At the r²SCAN level, the Ge_C-N_C complex in C (carbon) (Fd3̄m, no. 227) (in its lowest form at each charge) shows a ΔV_rel (q = +1, EF = EV) of 10.6 Å3, a relaxation volume for q = +1, EF at the CBM of 11.5 Å3, a ∂E^f/∂ε_biax, (001) plane, tensile ε > 0, q = +1, EF = VBM of -535 meV/%, a minimum ∂E_form/∂ε over orientations, uniaxial tension along [110] with lateral relaxation, charge state +1, Fermi level at Ev of -275 meV/% and a maximum strain derivative of the defect formation energy over orientations, uniaxial tension along [110], charge state +1, Fermi level at the VBM of -253 meV/%. At the HISS level, Mo_Si near the interface of monolayer MoS₂ capped with amorphous SiO₂ (6.9 Å into the amorphous SiO2 from interface 2, at a site bonded to 4 O) (remark: one site in one model; includes a wider rearrangement of the stack; the same calculation in HSE06 missed its lab check) shows an effective Hubbard correlation energy U of the defect at charge 0 of 3.76 eV. At the B3LYP-D4/C-PCM level, the first activated complex formed when an aqueous HF₂⁻ ion breaks the scandium–nitrogen bond of the ScN model compound ScCl₂(H₂O)-NHSc(OH)₂(H₂O) (3 further explicit waters, etchant at 1 mol/L, a path on which the metal first binds the new group; at this point: Sc-F forms) shows a Sc-N bond distance (bond to the leaving group) of 2.194 Å, an imaginary frequency magnitude of 132 cm^-1, a length of the partially formed Sc-F bond of 2.661 Å and a bond angle between the attacking and departing groups of 79 deg. According to r²SCAN, O vacancy with added N near the amorphous ZrO₂/amorphous SiO₂ interface (1.2 Å into the amorphous ZrO2 from interface 1) (remark: one site in one model; the defect moves or rebonds away from this site; includes a wider rearrangement of the stack; not checked against measurements) has a binding energy of N relative to a free N atom (positive if bound), charge state +1 before and after binding of 4.26 eV. At the r²SCAN level, fluorine trapped by the titanium vacancy in CNTi₂ (I4₁/amd, no. 141) (F next to 5 Ti and 1 C, host C displaced off the lattice sites) (remark: rough, from a coarse k-mesh) shows a defect relaxation volume of 2.8 Å3. According to PBEsol on r²SCAN geometries, the recoil ejection of Cl from the surface of clean amorphous InGaZnO₄ after addition of HCl at 3.4 nm⁻² (kick along the outward normal to the Cl atom, which has 1 Cl-In bond to the surface and lies 0.01 Å below the highest atom, 1.16 nm² cell at 0 K) (remark: not checked against measurements; a learned potential made the glass) has a frozen-geometry removal energy E_rem of neutral Cl of 4.01 eV. According to optB86b-vdW, an α-In₂Se₃-type In₂S₃ bilayer with AcBbA BcCaB stacking and the fourfold-coordinated cations of both layers next to the interface (under a vertical pressure of 8 GPa, sites lettered from the bottom, anions in capitals) (remark: not checked against measurements; a layer's own planes slip at some shifts, so it may keep its form only by symmetry) has a VBM energy with the top-side vacuum level set to zero of -7.215 eV and an energy of the conduction band bottom with the top-side vacuum level set to zero of -6.223 eV. At the r²SCAN ΔSCF on r²SCAN+rVV10 geometries level, a C atom (bonded to H and 2 C, and to Ge of the surface; one of 2 alike) of intact adsorbed Ru(EtCp)2 on adsorbate-free Ge(100) with buckled Ge-Ge dimers in a p(2×2) arrangement (coverage 0.78 per nm²) (remark: not checked against measurements; partly dissociated, with a bond stretched by over 18%) shows a core-level C 1s binding-energy shift (relative to C bonded to H, 2 C and Ru in gaseous Ru(EtCp)2, the lower in binding energy of 2 such) of -0.61 eV, an initial-state part of the C 1s shift (relative to C bonded to H, 2 C and Ru in gaseous Ru(EtCp)2, the lower in binding energy of 2 such) of 1.32 eV and a final-state (screening) part of the C 1s shift (relative to C bonded to H, 2 C and Ru in gaseous Ru(EtCp)2, the lower in binding energy of 2 such) of -1.93 eV. According to PBEsol, interfacial Te at coincident Cu(111)/Ru(0001) (one solute atom per 0.72 nm², matched at 13:12 surface cells, rotated by 16.1°, Ru strained by -2.7% and -2.7%) (remark: the same calculation in r2SCAN missed its lab check; an idealized interface, with no sites tried inside the Ru; the conductor would break within itself first) has a ΔW_sep per solute atom (Rice-Wang), solute on the Cu fracture surface, negative for embrittlement of -1.94 eV. According to transition-state theory on r²SCAN+rVV10, a single Mo adatom on Pt(111) under 3% of biaxial compression (remark: not checked against measurements; functionals disagree on its spin; only a scale, as the barrier is under 3 kT) has a Γ_hop per path in the easiest direction at 250 °C of 1.7e+11 s⁻¹ and a Γ_hop per path in the easiest direction at 400 °C of 3.1e+11 s⁻¹. At the rev-vdW-DF2 level, the reaction Al(acac)(CH3)* → Al(acac)* + CH3* on Al-terminated NiAl(100) (acac: acetylacetonate) (remark: this method puts whole depositions too far uphill) shows a reaction energy with each species adsorbed separately of 0.50 eV. According to ωB97M-V//ωB97X-D3(BJ), the gas-phase ion-pair formation e⁻ + TaCl4(Me-amd) → TaCl4⁺ + Me-amd⁻ + e⁻ (Me-amd: N,N'-dimethylacetamidinato) (remark: not checked against measurements) has a thermochemical threshold at 0 K of 9.57 eV.